Simulation summary

According to HISS, the (010) surface plane of GaIn4As4Sb (Cm) (t_film = 6.5 Å) has a computed smallest direct gap of 1.407 eV.

At the r2SCAN meta-GGA level, the (100) surface plane of potassium lithium chromium oxide (KLiCrO4) (I-4) (t_film = 5.5 Å) shows a surface energy of 0.18 J/m2.

According to BEEF-vdW, the (001) surface plane of titanium niobium silicide (Ti2NbSi6) (C222) (t_film = 13.1 Å) has a work function of 4.06 eV.

At the HSE06 hybrid DFT level, the Te_Se[0] defect (site 2 of 4) in SnPb6Se4Te3 (Cm) (42-atom host supercell) shows a computed widest gap near the Fermi level of 0.624 eV and a computed gap between filled and empty levels of 0.624 eV.

According to BEEF-vdW, the Br_O defect (site 2 of 6) in scandium zirconium oxide (Sc3ZrO6) (P21/m) (on 1 of 24 sublattice sites) (remark: doubtful: it includes the strain energy of another functional's geometry) has a substitution energy of 6.53 eV.

According to r2SCAN meta-GGA, a (11-20) film of Mg2InN (about 8 Å thick (on the ordered crystal's own axes), with Al for the outermost In) (remark: doubtful) has a density of states within about 0.2 eV of the Fermi level of 0.208 states/eV per atom.

According to DFT (PBEsol), the Ta-Ti-Mo compound Ta2Ti2Mo5 (Fmm2) has a volume of 15.8 Å³/atom.

According to r2SCAN meta-GGA, Au substituting for Zn in TiCu4ZnAl2 (P4/mmm) (1 in 4) has a substitution energy of 0.20 eV.

At the PBEsol+D3 level, the V_Ga[0] defect (site 1 of 4) in Ga4Se3S (Pmn21) (32-atom host supercell) (remark: doubtful) shows a net spin moment of the cell of 0.003 μB and a largest spin moment on one atom of 0.000 μB.

According to DFT (PBEsol), the (100) surface of Nb2Mo3 (C2/m) (19.4 Å film) has a work function of 3.74 eV.

According to rVV10, the Ca-Mg-In compound CaMgIn (P4/nmm) (remark: doubtful) has a density of states within about 0.2 eV of the Fermi level of 0.446 states/eV per atom.

Experimentally, UTl3 (Pm-3m) has an ordered moment of 1.6 μB (AuCu3 type, for U, neutron diffraction or Mössbauer). According to r2SCAN meta-GGA, the U-Tl compound UTl3 (Pm-3m) has a density of states within about 0.4 eV of the Fermi level of 0.586 states/eV per atom and a largest spin moment on one atom of 2.641 μB.

According to HSE06 hybrid DFT, the Bi_P defect in palladium tungsten phosphide (PdWP2) (P63/mmc) (on 1 of 16 sublattice sites) has a density of states within about 0.4 eV of the Fermi level of 0.209 states/eV per atom.

At the DFT (PBEsol) level, O substituting for N in CrNbCN (P4/mmm) (1 in 8) shows a density of states within about 0.4 eV of the Fermi level of 0.398 states/eV per atom, a net spin moment of the cell of 0.000 μB and a largest spin moment on one atom of 2.195 μB.

According to DFT-LDA, a neutral Cu-on-Ca antisite (15-fold site) in Ca3Cu8Ga3 (P-1) (28-atom cell, from the pure elements) (remark: doubtful: it includes the strain energy of another functional's geometry) has a formation energy of 1.96 eV.

According to PET-OMat-S (machine-learned potential), erbium cobalt silicide (ErCoSi2) (Cmcm) has a formation energy of -0.78 eV/atom.

At the r2SCAN+SOC level, the (100) surface plane of magnesium manganese phosphide (MgMnP) (P4/nmm) (t_film = 3.7 Å) shows a work function of 4.01 eV.

According to r2SCAN meta-GGA, the V_Bi[0] defect (next to 2 S and 4 Te) in a sheet of Bi2Sb2STe5 (20-atom host supercell) (remark: doubtful: the cell, or its vacuum, may be too small for this result) has a work function of 5.30 eV.

According to r2SCAN meta-GGA, strontium gallium germanide (Sr2Ga2Ge) (C2/m) has a formation energy of -0.59 eV/atom.

According to DFT (PBEsol), Br substituting for S (site 1 of 3) in GeS2 (Fdd2) (1 in 24) has a net spin moment of the cell of 1 μB and a largest spin moment on one atom of 0.200 μB.

According to SevenNet-0 (machine-learned potential), the (110) surface plane of Ti-Mn-Fe-Co compound TiMnFeCo (F-43m) (t_film = 6.1 Å) has a surface energy of 1.62 J/m2.

According to HSE06 hybrid DFT, the Zn_Cu defect (site 2 of 2) in copper iodide (Cu2I3) (Cc) (on 1 of 12 sublattice sites) has a substitution energy of -1.63 eV.

At the DFT-LDA level, the V_S[0] defect in NiAsS (P213) (pure-element reservoirs, 24-atom supercell) (remark: doubtful: it includes the strain energy of another functional's geometry) shows a formation energy of 2.56 eV.

According to HISS, the Ti-Ta compound TiTa (Cmmm) has a density of states within about 0.2 eV of the Fermi level of 1.067 states/eV per atom.